First-principles data

crystal & case & theory & remark & result \\
\hline
layer of W adatoms on the Si-terminated (112) surface of tetragonal WSi₂ & supercell area of 1.24 nm² & rev-vdW-DF2 & lies above a mixture of thinner and denser layers in rev-vdW-DF2 & work function (4.8 per nm²) 4.44 eV; mean Bader charge per adsorbate (4.8 per nm²) 0.02 e \\
pseudomorphic Os film on monolayer WS₂ & 3-monolayer film & r2SCAN+rVV10 & - & work function 4.52 eV; shortest distance from the first layer to substrate S 2.31 Å; Bader charge per atom of the first layer 0.04 e; magnitude of the top layer's Hirshfeld spin moment per atom 0.00 μB; top layer's d-band centre relative to the Fermi level -1.45 eV \\